Calculations on Tl3Sn2TaS6 [C2/m] with r2SCAN+rVV10 yield an energy above the convex hull of 9 meV/atom, a cohesive energy per atom of 4.09 eV per atom, a ρ of 6.90 g cm⁻³ and a formation energy per atom including spin-orbit coupling of -0.651 eV per atom. With r2SCAN+U, we obtain for trigonal ZnInMoF6 [P312] an energy above the convex hull of 63 meV/atom and a ρ of 4.20 g cm⁻³. Calculations on monoclinic NaRhBr4 [C2/m] with r2SCAN+rVV10 yield an energy above the convex hull of 59 meV/atom, a cohesive energy per atom of 3.06 eV per atom and a ρ of 4.78 g cm⁻³. Calculations on rhombohedral Pr2NiCoO6 [R-3] with r2SCAN+U (remark: 4f levels left out) yield an energy above the convex hull of 0.0 meV/atom, a ρ of 7.30 g cm⁻³ and a total magnetic moment without the 4f contribution of 3 μB per formula unit.